gas-phase dissociative ionization e⁻ + AlMeCl → AlMe⁺ + Cl + 2 e⁻; PBE0-D3(BJ)//ωB97X-D3(BJ) (remark: not checked against measurements); thermodynamic threshold (T = 0 K) 11.38 eV
amorphous InGaZnO4 quenched at 270 K/ps, O atom (neighbours Ga at 1.86 Å (which has 4 O), In at 2.08 Å (5 O), Zn at 2.24 Å (6 O), In at 2.30 Å (4 O); 3.53 Å from the defect) at an O vacancy holding one H (charge -1; as H on metal; the missing O was bonded to 2 In, 1 Ga and 1 Zn; nearest metals In at 1.9 Å, Ga at 1.9 Å, Zn at 2.0 Å, In at 2.7 Å and Ga at 3.6 Å); r2SCAN (remark: not checked against measurements; a learned potential made the glass; it may ionize in a larger cell; metals trap two of the electrons, and in HSE06 such forms are almost never as stable as charge +1; without the cell's charged background, about 0.2 eV higher per unit of positive charge; with the core hole its sign may differ); initial-state oxygen 1s core-electron binding energy minus its mean value in the film without defects 0.20 eV; ΔEB(O 1s, initial state) with respect to the same site in the defect-free cell -0.44 eV